Simulation summary

HSE gives cobalt at the lithium position in TaLi5O5 (C2/m) (site 4i at 0.29 0 0.15) an acceptor ionization energy (0/−) of 4.78 eV and a charge-state transition level (0/−) under the CBM of 0.59 eV.
HSE gives magnesium at the copper position in kesterite SnBeCu2Se4 (site 2a at 0 0 0) a charge-state transition level (+/0) referenced to the VBM of 1.19 eV and a donor ionization energy (+/0) of 0.01 eV.
HSE gives boron at the silicon position in β-silicon nitride an acceptor ionization energy (0/−) of 0.84 eV and a charge-state transition level (0/−) under the CBM of 4.93 eV.
r2SCAN with HSE06 band edges gives magnesium at the indium position in thortveitite-type indium disilicate (remark: further charges may be stable) an acceptor ionization energy (0/−) of 1.65 eV and a charge-state transition level (0/−) under the CBM of 3.06 eV.
HSE gives a tin self-interstitial in Sn2TiO4 (P4_2/mbc) (remark: further charges may be stable) a charge-state transition level (4+/2+) referenced to the VBM of 0.86 eV, a charge-state transition level (4+/2+) under the CBM of 1.09 eV, a charge-state transition level (2+/0) referenced to the VBM of 1.53 eV and a charge-state transition level (2+/0) under the CBM of 0.43 eV.
DD-RSH-CAM gives a vacancy on the tellurium sublattice in ordered Hg0.25Cd0.75Te (P-43m) (remark: further charges may be stable) a charge-state transition level (2+/0) referenced to the VBM of 0.81 eV and a charge-state transition level (2+/0) under the CBM of 0.63 eV.
r2SCAN+rVV10 with HSE06 band edges gives the hydrogen interstitial in hafnium disulphide (HfS2) (R-3m) (remark: further charges may be stable) a charge-state transition level (+/−) referenced to the VBM of 1.79 eV and a charge-state transition level (+/−) under the CBM of 0.03 eV.
HSE gives carbon at the nitrogen position paired with lithium at the aluminum position in w-aluminum nitride (remark: C_N–Li_Al(+2) has rearranged away from the named sites; C_N–Li_Al can rearrange into a lower defect) a charge-state transition level (2+/−) referenced to the VBM of 1.80 eV and a charge-state transition level (2+/−) under the CBM of 3.80 eV.
DD-RSH-CAM gives the hydrogen interstitial in zirconium molybdate (ZrMo2O8) (C2/m) (remark: further charges may be stable) a charge-state transition level (+/0) referenced to the VBM of 4.31 eV, a donor ionization energy (+/0) of 1.60 eV, an acceptor ionization energy (0/−) of 4.93 eV and a charge-state transition level (0/−) under the CBM of 0.98 eV.
HSE gives interstitial Ga in α-GaPO4 (P3121) a charge-state transition level (3+/+) referenced to the VBM of 2.54 eV and a charge-state transition level (3+/+) under the CBM of 4.14 eV.
r2SCAN with HSE06 band edges predicts that S vacancy in La3BeAlS7 (P63) (site 6c at 0.11 0.59 0.28) (remark: further charges may be stable) has a charge-state transition level (2+/+) referenced to the VBM of 2.25 eV, a charge-state transition level (2+/+) under the CBM of 0.76 eV, a charge-state transition level (+/0) referenced to the VBM of 2.71 eV and a donor ionization energy (+/0) of 0.30 eV.
r²SCAN gives Bi on Si's site next to Sb on Si's site in diamond cubic Si (Fd-3m) a charge-state transition level (2+/+) referenced to the VBM of 0.46 eV and a charge-state transition level (+/0) referenced to the VBM of 0.68 eV.
r²SCAN gives carbon at the oxygen position paired with tungsten at the hafnium position in monoclinic hafnium dioxide (remark: the host may rearrange around C_O–W_Hf(+8); C_O–W_Hf(+8) may not be converged; the host may rearrange around C_O–W_Hf(+7); C_O–W_Hf(+7) may not be converged; C_O–W_Hf can rearrange into a lower defect) a charge-state transition level (8+/7+) referenced to the VBM of 0.88 eV.
r2SCAN+rVV10 with HSE06 band edges gives a vacancy on the indium sublattice in γ-indium monoselenide (site 3a at 0 0 0) (remark: further charges may be stable) an acceptor ionization energy (0/−) of 0.04 eV and a charge-state transition level (0/−) under the CBM of 1.11 eV.
HSE predicts that Co on Te's site in Bi3(TeO6)(BO3) (P63) has a charge-state transition level (3−/4−) referenced to the VBM of 2.56 eV and a charge-state transition level (3−/4−) under the CBM of 1.47 eV.
DD-RSH-CAM gives Pb on Bi's site in kyawthuite (BiSbO4) (C2/c) a charge-state transition level (+/0) referenced to the VBM of 1.07 eV, a donor ionization energy (+/0) of 3.99 eV, an acceptor ionization energy (0/−) of 1.66 eV and a charge-state transition level (0/−) under the CBM of 3.40 eV.